GGA-PBEsol predicts that interstitial F at the Σ7 (321)[-111] symmetric tilt grain boundary in CsCl-type NiAl (one solute atom per 0.92 nm²) (remark: not checked against measurements) has a ΔW_sep per solute atom (Rice-Wang), as-cleaved solute site, negative for embrittlement of -0.47 eV. r²SCAN predicts that H at the Σ7 (111) twist grain boundary in fcc Cu (one solute atom per 1.16 nm²) (remark: only its sign was checked against measurements) has an effect of solute on work of separation, per solute atom, Rice-Wang (positive = cohesion-enhancing, negative = embrittling), ground-state solute site on either fracture surface of -0.61 eV and a Δ(2γ_int), solute at its most stable site on either fracture surface of -0.08 J/m2. r²SCAN gives CoSi2(111)/wurtzite AlN(000-1) coincidence interface with Si and N terminations respectively, Cu on a Si site (one solute atom per 1.10 nm², matched at 9:13 surface cells, rotated by 13.9°, AlN strained by 0.7% and 0.7%) (remark: this method missed its lab check; an idealized interface, with no sites tried inside the AlN; the conductor would break within itself first; includes a transfer of charge that parted faces wouldn't have) a ΔW_sep per solute atom (Rice-Wang), solute on the AlN fracture surface, negative for embrittlement of 0.83 eV and a change in work of separation per unit area, solute on the AlN fracture surface of 0.12 J/m2. GGA-PBEsol gives interfacial As in the Cu(111)/N-TiN(111) coincidence interface (N-terminated TiN) (one solute atom per 0.66 nm², matched at 4:3 surface cells, rotated by 30°, TiN strained by -2.4% and -2.4%) (remark: the same calculation in r2SCAN missed its lab check; an idealized interface, with no sites tried inside the TiN) a ΔW_sep per solute atom (Rice-Wang), solute on the TiN fracture surface, negative for embrittlement of -1.99 eV. GGA-PBEsol predicts that interfacial V in the Ru(0001)/β-Si3N4(0001) coincidence-lattice supercell (one solute atom per 1.58 nm², matched at 25:3 surface cells, rotated by 30°, Si3N4 strained by 2.6% and 2.6%) (remark: the same calculation in r2SCAN missed its lab check; an idealized interface, with no sites tried inside the Si3N4; the fracture surfaces are metastable) has a change in ideal work of separation per segregant atom, Rice-Wang thermodynamic model, segregant on the Ru fracture surface (negative if embrittling) of 0.08 eV. r²SCAN predicts that the Ni_Si substitutional defect at the (112) symmetric [1-10]-tilt grain boundary in C11b MoSi2 (one solute atom per 0.82 nm²) (remark: not checked against measurements) has an effect of solute on work of separation, per solute atom, Rice-Wang (positive = cohesion-enhancing, negative = embrittling), ground-state solute site on either fracture surface of 0.30 eV, a Δ(2γ_int), solute at its most stable site on either fracture surface of 0.06 J/m2 and a surface binding energy of the solute with respect to a substitutional site in bulk MoSi2, most stable site on either fracture surface, negative for binding of -0.86 eV. RPBE gives Sc at the Σ7 (321)[-111] symmetric tilt grain boundary in bcc Mo (one solute atom per 0.93 nm²) (remark: only its sign in r2SCAN was checked against measurements) an effect of solute on work of separation, per solute atom, Rice-Wang (positive = cohesion-enhancing, negative = embrittling), ground-state solute site on either fracture surface of -0.43 eV. GGA-PBEsol gives titanium substituting for nickel at the Σ5 (210)[001] symmetric tilt grain boundary in fluorite NiSi2 (one solute atom per 1.30 nm²) (remark: not checked against measurements; the cut leaves faces that lie above the crystal's plain ones) an effect of solute on work of separation, per solute atom, Rice-Wang (positive = cohesion-enhancing, negative = embrittling), ground-state solute site on either fracture surface of -0.14 eV. GGA-PBEsol predicts that the Ti→Al substitution at the coincident-site-lattice interface of C54 TiSi2(001) and body-centered cubic Ta(110) (one solute atom per 1.18 nm², matched at 6:15 surface cells, rotated by 10.7°, Ta strained by 1.6% and 0.2%, with a the shortest axis and c the longest) (remark: the same calculation in r2SCAN missed its lab check; an idealized interface, with no sites tried inside the Ta; the conductor would break within itself first) has a ΔW_sep per solute atom (Rice-Wang), solute on the TiSi2 fracture surface, negative for embrittlement of -0.21 eV. RPBE gives In at the Σ5 (210)[001] symmetric tilt grain boundary in fcc Rh (one solute atom per 0.81 nm²) (remark: only its sign in r2SCAN was checked against measurements) an effect of solute on work of separation, per solute atom, Rice-Wang (positive = cohesion-enhancing, negative = embrittling), ground-state solute site on either fracture surface of -0.85 eV. GGA-PBEsol predicts that Hf segregant at the Σ11 (113)[1-10] STGB in fcc Ir (one solute atom per 0.86 nm²) (remark: only its sign in r2SCAN was checked against measurements) has an effect of solute on work of separation, per solute atom, Rice-Wang (positive = cohesion-enhancing, negative = embrittling), ground-state solute site on either fracture surface of -0.04 eV. GGA-PBEsol gives substitutional W on the Cu sublattice at the Al-terminated θ-CuAl2(001)/TiN(001) coincidence interface (one solute atom per 0.72 nm², matched at 1:4 surface cells, rotated by 0°, TiN strained by 0.3% and 0.3%) (remark: the same calculation in r2SCAN missed its lab check; an idealized interface, with no sites tried inside the TiN; may depend strongly on the coverage) a ΔW_sep per solute atom (Rice-Wang), solute on the TiN fracture surface, negative for embrittlement of 5.35 eV. RPBE gives H at the Σ3 (111)[1-10] symmetric tilt grain boundary in fcc Al (one solute atom per 0.83 nm²) (remark: only its sign in r2SCAN was checked against measurements) an effect of solute on work of separation, per solute atom, Rice-Wang (positive = cohesion-enhancing, negative = embrittling), ground-state solute site on either fracture surface of -0.48 eV. GGA-PBEsol predicts that Cl substituting for Si at the coincidence interface of B20 CoSi(001) with TiN(001) (one solute atom per 0.77 nm², matched at 4:9 surface cells, rotated by 0°, TiN strained by -2.4% and -2.4%) (remark: the same calculation in r2SCAN missed its lab check; an idealized interface, with no sites tried inside the TiN; the interface was relaxed in a higher electronic state) has a ΔW_sep per solute atom (Rice-Wang), solute on the CoSi fracture surface, negative for embrittlement of -1.69 eV. RPBE predicts that Co substituting for W at the (114)[1-10] symmetric tilt grain boundary in C11b WSi2 (one solute atom per 0.82 nm²) (remark: not checked against measurements) has an effect of solute on work of separation, per solute atom, Rice-Wang (positive = cohesion-enhancing, negative = embrittling), ground-state solute site on either fracture surface of -0.29 eV. r²SCAN predicts that W substituting for Al at the coincidence interface of RuAl(110) with N-terminated TiN(111) (one solute atom per 1.64 nm², matched at 13:21 surface cells, rotated by 11.3°, TiN strained by 1.7% and -1.2%) (remark: this method missed its lab check; an idealized interface, with no sites tried inside the TiN; the host has moments that may be an artifact) has a ΔW_sep per solute atom (Rice-Wang), solute on the RuAl fracture surface, negative for embrittlement of -0.11 eV and a change in work of separation per unit area, solute on the RuAl fracture surface of -0.01 J/m2. RPBE predicts that Al at the coincidence interface of Rh(111) with Ti(0001) (one solute atom per 1.00 nm², matched at 16:13 surface cells, rotated by 13.9°, Ti strained by 1.6% and 1.6%) (remark: the same calculation in r2SCAN missed its lab check; an idealized interface, with no sites tried inside the Ti; the conductor would break within itself first) has a change in ideal work of separation per segregant atom, Rice-Wang thermodynamic model, segregant on the Ti fracture surface (negative if embrittling) of 1.97 eV. RPBE gives Ti substituting for Ni at the (111) twin boundary in MnP-type NiSi (one solute atom per 1.14 nm²) (remark: not checked against measurements; may depend strongly on the coverage; the cut leaves faces that lie above the crystal's plain ones) a ΔW_sep per solute atom (Rice-Wang), as-cleaved solute site, negative for embrittlement of 0.52 eV. RPBE+D4 predicts that Cl_Mo substitution at the coincidence-site-lattice interface between tetragonal MoSi2(110) and a graphene bilayer (one solute atom per 0.71 nm², matched at 4:13 surface cells, rotated by 13.9°, graphene strained by 2.1% and 1.8%) (remark: the same calculation in r2SCAN missed its lab check; an idealized interface, with no sites tried inside the graphene) has a ΔW_sep per solute atom (Rice-Wang), solute on the MoSi2 fracture surface, negative for embrittlement of -1.56 eV. RPBE+D4 gives the Mo(110)/double-layer graphene coincidence interface containing H (one solute atom per 1.12 nm², matched at 16:22 surface cells, rotated by 6.2°, graphene strained by -0.1% and -2.6%) (remark: the same calculation in r2SCAN missed its lab check; an idealized interface, with no sites tried inside the graphene; its dispersion energy is unsure; its electronic state is unsure) a Rice-Wang strengthening energy per solute atom (negative if embrittling) with the solute on the graphene fracture surface of 1.78 eV. RPBE predicts that In at the Ru(0001)/TiN(111) coincidence interface with Ti-terminated TiN (one solute atom per 1.01 nm², matched at 16:13 surface cells, rotated by 13.9°, TiN strained by 0.3% and 0.3%) (remark: the same calculation in r2SCAN missed its lab check; an idealized interface, with no sites tried inside the TiN; the conductor would break within itself first) has a ΔW_sep per solute atom (Rice-Wang), solute on the TiN fracture surface, negative for embrittlement of -1.08 eV. GGA-PBEsol gives Ni on the Si site at the (113) twin boundary in C54 TiSi2 (one solute atom per 0.72 nm², with a the shortest axis and c the longest) (remark: not checked against measurements; the fracture surfaces are metastable; may depend strongly on the coverage) an effect of solute on work of separation, per solute atom, Rice-Wang (positive = cohesion-enhancing, negative = embrittling), ground-state solute site on either fracture surface of 0.65 eV. RPBE gives C at the coincidence interface of Cu(111) with C-terminated 3C-SiC(-1-1-1) (one solute atom per 0.72 nm², matched at 13:9 surface cells, rotated by 13.9°, SiC strained by -1.4% and -1.4%) (remark: the same calculation in r2SCAN missed its lab check; an idealized interface, with no sites tried inside the SiC) a change in ideal work of separation per segregant atom, Rice-Wang thermodynamic model, segregant on the Cu fracture surface (negative if embrittling) of 0.41 eV. r²SCAN gives phosphorus segregated at the Cu(111)∥N-terminated wz-AlN(000-1) coincidence interface (one solute atom per 0.72 nm², matched at 13:9 surface cells, rotated by 13.9°, AlN strained by -2.2% and -2.2%) (remark: this method missed its lab check; an idealized interface, with no sites tried inside the AlN; the cell's two interfaces act on each other across the thin layer; the fracture surfaces are metastable; the conductor would break within itself first) a change in ideal work of separation per segregant atom, Rice-Wang thermodynamic model, segregant on the Cu fracture surface (negative if embrittling) of -1.20 eV and a change in ideal work of separation per area, solute remaining on the Cu surface of -0.27 J/m2. rev-vdW-DF2 predicts that interstitial C at the coincidence interface of C54 TiSi2(001) with two sheets of graphene (one solute atom per 0.59 nm², matched at 1:4 surface cells, rotated by 0.1°, graphene strained by -2.8% and -3.4%, with a the shortest axis and c the longest) (remark: the same calculation in r2SCAN missed its lab check; an idealized interface, with no sites tried inside the graphene; may depend strongly on the coverage; the fracture surfaces are metastable) has a ΔW_sep per solute atom (Rice-Wang), solute on the TiSi2 fracture surface, negative for embrittlement of -0.79 eV. GGA-PBEsol gives Ga at the Mo(110)/TiN(111) coincidence interface with Ti-terminated TiN (one solute atom per 0.98 nm², matched at 14:13 surface cells, rotated by 0.8°, TiN strained by 0.2% and -2.7%) (remark: the same calculation in r2SCAN missed its lab check; an idealized interface, with no sites tried inside the TiN) a ΔW_sep per solute atom (Rice-Wang), solute on the TiN fracture surface, negative for embrittlement of 0.04 eV. GGA-PBEsol gives interfacial Ag in the Ir(111)/Ti-TiN(111) coincidence interface (Ti-terminated TiN) (one solute atom per 1.02 nm², matched at 16:13 surface cells, rotated by 13.9°, TiN strained by 0.8% and 0.8%) (remark: the same calculation in r2SCAN missed its lab check; an idealized interface, with no sites tried inside the TiN; the conductor would break within itself first) a change in ideal work of separation per segregant atom, Rice-Wang thermodynamic model, segregant on the Ir fracture surface (negative if embrittling) of -1.03 eV. r²SCAN predicts that the Pd-doped (10-11)[1-210] symmetric tilt GB in hcp Ru (one solute atom per 0.66 nm²) (remark: only its sign was checked against measurements) has an effect of solute on work of separation, per solute atom, Rice-Wang (positive = cohesion-enhancing, negative = embrittling), ground-state solute site on either fracture surface of -0.99 eV and a Δ(2γ_int), solute at its most stable site on either fracture surface of -0.24 J/m2. r²SCAN gives Mo-site Al at the commensurate tetragonal MoSi2(110)/TiN(111) heterointerface, N-terminated on the TiN side (one solute atom per 0.71 nm², matched at 4:9 surface cells, rotated by 0.1°, TiN strained by 0.9% and 0.6%) (remark: this method missed its lab check; an idealized interface, with no sites tried inside the TiN; a lower, rearranged form isn't counted; the fracture surfaces are metastable) a ΔW_sep per solute atom (Rice-Wang), solute on the MoSi2 fracture surface, negative for embrittlement of -1.00 eV and a change in work of separation per unit area, solute on the MoSi2 fracture surface of -0.23 J/m2. RPBE predicts that Si at the Σ11 (332)[1-10] symmetric tilt grain boundary in bcc W (one solute atom per 0.94 nm²) (remark: only its sign in r2SCAN was checked against measurements) has an effect of solute on work of separation, per solute atom, Rice-Wang (positive = cohesion-enhancing, negative = embrittling), ground-state solute site on either fracture surface of -1.04 eV. GGA-PBEsol predicts that Al substituting for Mo at the coincidence interface of tetragonal MoSi2(110) with Si-terminated 3C-SiC(111) (one solute atom per 0.71 nm², matched at 4:9 surface cells, rotated by 0.1°, SiC strained by -2% and -2.3%) (remark: the same calculation in r2SCAN missed its lab check; an idealized interface, with no sites tried inside the SiC) has a ΔW_sep per solute atom (Rice-Wang), solute on the MoSi2 fracture surface, negative for embrittlement of -1.01 eV. r²SCAN gives zinc segregated at the Ru(0001)∥N-terminated wz-AlN(000-1) coincidence interface (one solute atom per 0.76 nm², matched at 4:3 surface cells, rotated by 30°, AlN strained by 0.5% and 0.5%) (remark: this method missed its lab check; an idealized interface, with no sites tried inside the AlN; includes a transfer of charge that parted faces wouldn't have) a ΔW_sep per solute atom (Rice-Wang), solute on the AlN fracture surface, negative for embrittlement of -1.60 eV and a change in work of separation per unit area, solute on the AlN fracture surface of -0.34 J/m2.